Simulation summary

Compound	Space group	System	Method	Result	lab value
monoclinic ordered ScIn<sub>0.5</sub>Ga<sub>0.5</sub>S<sub>3</sub>	No. 8	-	DFT (LDA)	atomic volume 20.4 Å^3/atom	-
trigonal ordered Sn<sub>0.5</sub>Ge<sub>0.25</sub>Si<sub>0.25</sub>	No. 156	-	RPBE	theoretical VBM–CBM gap 0.00 eV	-
orthorhombic BaMgTi<sub>2</sub>O<sub>6</sub>	No. 25	-	DFT-PBE	elastic-constant Debye temperature T<sub>D</sub> 373.1 K	-
rhombohedral Cd<sub>4</sub>MnSe<sub>5</sub>	No. 160	at 2 GPa	DFT (LDA)	net spin moment 0.50 μ_B/atom	-
K2TaBiO6	Fm-3m	-	DFT-PBEsol	atomic volume 13.5 Å^3/atom	-
trigonal TiMo<sub>3</sub>Se<sub>4</sub>Te<sub>4</sub>	No. 156	+1% biaxial strain in the (0001) plane	PBE+D3(BJ)	ε<sub>⊥</sub> (normal to the (0001) plane) -0.514 %	-
AuSbS2	P4mm	+1.2% uniaxial strain along [110]	PBE+D3(BJ)	atomic volume 21.6 Å^3/atom	-
tetragonal hafnium silicate (HfSiO<sub>4</sub>)	No. 113	at 2.5 GPa	DFT-PBE	theoretical VBM–CBM gap 3.18 eV	HfSiO4 (amorphous) at ambient pressure: band gap = 6.0 eV